formula; space group; system; lab value; functional; remark; result
GaAl5Sb3As3; Pm, monoclinic; -; -; r2SCAN+D3(BJ); -; calculated VBM–CBM gap 0.93 eV
LiSbNF; R3m; -; -; PBE+D3(BJ); -; volume per atom 14.2 A^3/atom
WSSe; P-6m2, hexagonal; -; -; PBE+D3(BJ); -; volume per atom 18.6 A^3/atom
HfSnS4; P-3m1, trigonal; -; -; rev-vdW-DF2; -; volume per atom 22.5 A^3/atom
ordered GaTe0.375Se0.375S0.25; P3m1, trigonal; -; -; PBE+D3(BJ); -; volume per atom 25.7 A^3/atom
CaCrO3; Pm-3m; at 2.5 GPa; -; BLYP; -; calculated VBM–CBM gap 0.00 eV
SrNi2Ag3; P6/mmm, hexagonal; biaxially strained by +1% in the (0001) plane, cell otherwise fixed; -; DFT-PBEsol; doubtful; DOS within ~0.2 eV of EF 0.573 states/eV per atom
hafnium silicate (HfSiO4); P-6m2, hexagonal; -; -; LAK; -; effective mass of electrons 0.64 m_0
half-Heusler IrMnSb; F-43m, cubic; under biaxial strain of +2.25% in the (111) plane; -; MACE-MPA-0 (machine-learned potential); -; "total energy per atom referenced to zero strain 12.41 meV/atom; direction-averaged in-plane stress σip (positive for tension) 4.541 GPa"
ZnCdHfGeO6; R3, rhombohedral; biaxially strained by +2.25% in the (0001) plane, cell otherwise fixed; -; hybrid DFT (HSE06); -; calculated VBM–CBM gap 3.65 eV
ordered Cs0.5K0.5PbI3; P4/mmm, tetragonal; -; -; DFT-PBE; -; calculated VBM–CBM gap 1.20 eV
KBiTi2O6; Fm-3m, cubic; at 8 gigapascals; K0.5Bi0.5TiO3 (alloy, P4mm) at ambient pressure: optical gap = 3.01 eV (ceramic, direct-gap Tauc plot, UV-visible Tauc plot); PBE+SOC; -; calculated VBM–CBM gap 1.16 eV
C15 MgZn2; -; under biaxial strain of -1% in the (001) plane; unstrained MgZn2 (η', distorted Ni2In (B8_2) type, P21/m): density = 4.34 g/cm³ (density from lattice constants, precipitate in Al-Zn-Mg alloy, electron diffraction); DFT (r2SCAN); -; "crystallographic density Dx 5.434 g/cm3; average nearest-neighbour interatomic distance 2.693 Å; smallest first-neighbour distance of zinc 2.545 Å; longest Zn–neighbour distance in the first coordination sphere 2.566 Å; out-of-plane strain normal to (001) 0.591 %"
ordered Mg0.2Cd0.2Zn0.6O; R3m, rhombohedral; under biaxial strain of +1.5% in the (10-10) plane; -; SevenNet-l3i5+D3(BJ) (machine-learned potential); -; volume per atom 13.1 A^3/atom
PtNi2Cu4; R3m, rhombohedral; -; -; PET-OMat-S (machine-learned potential); -; lowest zone-centre optic mode frequency (negative when imaginary) 42.32 cm-1
Cs2LiGaH4F2; C2/m, monoclinic; -; -; DFT (LDA); -; volume per atom 14.7 A^3/atom